DFT results

Calculations on the (111) surface plane of L12 NbRh3 (11.1 Å film) with r²SCAN yield a workfunction of 4.95 eV.

Calculations on the (100) surface plane of Sc2Pd3Au4 [C2/m, No. 12] (8.6 Å film) with MGGAC yield a workfunction of 3.69 eV.

Calculations on the (100) surface of Mg2YGa4 [C2/c] (8.1 Å film) with GGA-PBEsol yield an average nearest-neighbour interatomic distance of 2.691 Å, a geometric slab thickness excluding atomic radii of 6.003 Å and a minimum atomic pair distance r_min of 2.494 Å.

Calculations on Zn4Al [C2/m, No. 12] with r2SCAN-L yield a density of states within about 0.4 eV of the Fermi energy of 0.300 states/eV per atom.

With HSE, we obtain for Sn2SiN4 [Imma, No. 74] a cell volume per atom of 11.3 Å³/atom.

Calculations on Ga substituting for Ge (site 1 of 2) in Ag4CdGe2S7 [Cc] (1 in 4) with HSE (remark: doubtful: it includes the strain energy of another functional's geometry) yield an energy of substitution of 0.26 eV.

Calculations on neutral interstitial Li (Li_i) in V2SnO6 [P-31m, No. 162] (27-atom cell, from the pure elements) with GGA-PBEsol yield a formation energy of -1.25 eV.

Calculations on a neutral C-on-As antisite in TiNbCAs [P-3m1] (32-atom cell) with r²SCAN yield a density of states within about 0.4 eV of the Fermi energy of 0.293 states/eV per atom.

With r²SCAN, we obtain for a neutral Al-on-Sc antisite in ScMn2Al5 [I4/mmm] (32-atom cell) an average outward displacement of the defect's nearest neighbors of -0.023 Å and a maximum displacement of a host atom from its unrelaxed position of 0.072 Å.

Calculations on the (001) surface of SrPb2F6 [Immm] (12.4 Å film) with GGA-PBEsol yield an electron affinity (EA) of 2.13 eV.

With MACE-MPA-0 (machine-learned potential), we obtain for a neutral Te interstitial (Te_i) in MgHg6Te7 [Cm, No. 8] (42-atom cell, from the pure elements) a formation energy of 1.22 eV.

Calculations on the (110) surface plane of RaF2 (radium difluoride) [Fm-3m, No. 225] (6.7 Å film) with GGA-PBEsol yield an electron affinity (EA) of 0.94 eV.

With AM05, we obtain for the (11-20) surface plane of Co3Cu [R-3m, No. 166] (6.1 Å film) a workfunction of 4.18 eV.

With r²SCAN, we obtain for the (100) surface plane of W2RuNi [I4/mmm, No. 139] (5.7 Å film) a surface energy γ of 3.41 J/m^2.

With HSE, we obtain for neutral interstitial H (H_i) in UBC (uranium boron carbide) [Cmcm, No. 63] (24-atom cell, from the pure elements) (remark: doubtful: it includes the strain energy of another functional's geometry) a formation energy of 0.34 eV.

Calculations on substitutional Mn on the Y site in Y₂C₃N₆ [C2/m, No. 12] (1 of 6 replaced) with HSE yield a calculated largest eigenvalue gap in the neighborhood of the Fermi level of 2.028 eV, a calculated occupied-unoccupied gap of 0.921 eV, a net spin magnetic moment per cell of 4 μ_B and a highest spin moment of any atom of 4.027 μ_B.